Computed values

- the reaction SiHOH* → OH* + SiH* on Mo(110): harmonic transition-state theory on rev-vdW-DF2 (remark: this method missed its lab check on barriers) log10 of the forward rate constant in s⁻¹ (200 °C) 5.4, log10 of the forward rate constant in s⁻¹ (300 °C) 6.5, log10 of the forward rate constant in s⁻¹ (400 °C) 7.4, log10 of the backward rate constant in s⁻¹ (300 °C, per site at unit coverages) 4.7
- PH3(a) → PH2(a) + H(a) on the Al-terminated (100) face of RuAl: harmonic transition-state theory on rev-vdW-DF2 (remark: this method missed its lab check on barriers; further bonds break past the saddle) log10 of the forward rate constant in s⁻¹ (200 °C) 7.5, log10 of the forward rate constant in s⁻¹ (300 °C) 8.6, log10 of the forward rate constant in s⁻¹ (400 °C) 9.3, log10 of the backward rate constant in s⁻¹ (300 °C, per site at unit coverages) 3.5, log10 of the reaction probability per collision from the gas (300 °C) -2.0
- the reaction RuO(Me-amd)* → RuO* + Me-amd* on Ru(10-15), Me-amd: N,N'-dimethylacetamidinate: harmonic transition-state theory on rev-vdW-DF2 (remark: this method missed its lab check on barriers; the barrier may be too low, as DFT didn't follow the whole path) log10 of the forward rate constant in s⁻¹ (200 °C) 5.2, log10 of the forward rate constant in s⁻¹ (300 °C) 6.6, log10 of the forward rate constant in s⁻¹ (400 °C) 7.6, log10 of the backward rate constant in s⁻¹ (300 °C, per site at unit coverages) 2.5
- reaction Rh(Me-amd)* + O* → Rh* + CH3NC(CH3)(O)NCH3* on Rh(111), Me-amd: N,N'-dimethylacetamidinate: harmonic transition-state theory on rev-vdW-DF2 (remark: this method missed its lab check on barriers; the saddle is only one stage's, and another may be higher; the barrier may be too low, as DFT didn't follow the whole path; DFT didn't follow the whole path) log10 of the forward rate constant in s⁻¹ (200 °C, per site at unit coverages) 1.1, log10 of the forward rate constant in s⁻¹ (300 °C, per site at unit coverages) 3.0, log10 of the forward rate constant in s⁻¹ (400 °C, per site at unit coverages) 4.4
- reaction CN* → C* + N* on Si-terminated MnP-type RhSi(011) (axes b < a < c): harmonic transition-state theory on RPBE//rev-vdW-DF2 (remark: the barrier may be too low, as DFT didn't follow the whole path) log10 of the forward rate constant in s⁻¹ (200 °C) -28.7, log10 of the forward rate constant in s⁻¹ (300 °C) -21.7, log10 of the forward rate constant in s⁻¹ (400 °C) -16.8, log10 of the backward rate constant in s⁻¹ (300 °C, per site at unit coverages) -0.8
- the reaction cyclo[CH2CH2CH2CHCH2CH2CHCH]* → cod* + H* on Ir(111), cod: 1,5-cyclooctadiene: harmonic transition-state theory on rev-vdW-DF2 (remark: this method missed its lab check on barriers) log10 of the forward rate constant in s⁻¹ (200 °C) 5.4, log10 of the forward rate constant in s⁻¹ (300 °C) 6.8, log10 of the forward rate constant in s⁻¹ (400 °C) 7.9, log10 of the backward rate constant in s⁻¹ (300 °C, per site at unit coverages) 5.3
- CCCC* dissociation to 2 C2* on the Si termination of CoSi2(111): harmonic transition-state theory on r²SCAN+rVV10//rev-vdW-DF2 (remark: the same calculation in rev-vdW-DF2 missed its lab check on barriers; the surface itself rearranges) log10 of the forward rate constant in s⁻¹ (200 °C) 5.1, log10 of the forward rate constant in s⁻¹ (300 °C) 6.6, log10 of the forward rate constant in s⁻¹ (400 °C) 7.7, log10 of the backward rate constant in s⁻¹ (300 °C, per site at unit coverages) 7.7
- reaction SiI* → I* + Si* on Si-terminated hexagonal MoSi2(10-11): harmonic transition-state theory on rev-vdW-DF2 (remark: this method missed its lab check on barriers; the barrier may be too low, as DFT didn't follow the whole path) log10 of the forward rate constant in s⁻¹ (200 °C) 8.5, log10 of the forward rate constant in s⁻¹ (300 °C) 9.2, log10 of the forward rate constant in s⁻¹ (400 °C) 9.7
- Al(Me-amd)(C2H5)* → Al(Me-amd)* + C2H5* on the Al/Co-terminated CoAl(110) surface, Me-amd: N,N'-dimethylacetamidinate: harmonic transition-state theory on optB88-vdW//rev-vdW-DF2 (remark: the same calculation in rev-vdW-DF2 missed its lab check on barriers) log10 of the forward rate constant in s⁻¹ (200 °C) 10.2, log10 of the forward rate constant in s⁻¹ (300 °C) 10.8, log10 of the forward rate constant in s⁻¹ (400 °C) 11.2, log10 of the backward rate constant in s⁻¹ (300 °C, per site at unit coverages) 8.8
- dissociation of adsorbed AlH(CH3) into adsorbed AlH and CH3 on the Al-terminated Al3Ta(110) surface: harmonic transition-state theory on r²SCAN+rVV10//rev-vdW-DF2 (remark: the same calculation in rev-vdW-DF2 missed its lab check on barriers) log10 of the forward rate constant in s⁻¹ (200 °C) 2.9, log10 of the forward rate constant in s⁻¹ (300 °C) 4.5, log10 of the forward rate constant in s⁻¹ (400 °C) 5.7, log10 of the backward rate constant in s⁻¹ (300 °C, per site at unit coverages) 12.2
- the reaction Co(CH3NC(CH3)NCH2)* → Co* + CH3NC(CH3)NCH2* on Co(0001): harmonic transition-state theory on RPBE//rev-vdW-DF2 log10 of the forward rate constant in s⁻¹ (200 °C) 2.8, log10 of the forward rate constant in s⁻¹ (300 °C) 4.5, log10 of the forward rate constant in s⁻¹ (400 °C) 5.7, log10 of the backward rate constant in s⁻¹ (300 °C, per site at unit coverages) 9.2
- the reaction Al(C2H5)2Cl* → Al(C2H5)Cl* + C2H5* on Al/Ir-terminated IrAl(110): harmonic transition-state theory on RPBE//rev-vdW-DF2 log10 of the forward rate constant in s⁻¹ (200 °C) 11.8, log10 of the forward rate constant in s⁻¹ (300 °C) 11.9, log10 of the forward rate constant in s⁻¹ (400 °C) 12.0, log10 of the backward rate constant in s⁻¹ (300 °C, per site at unit coverages) 7.2, log10 of the reaction probability per collision from the gas (300 °C) -1.0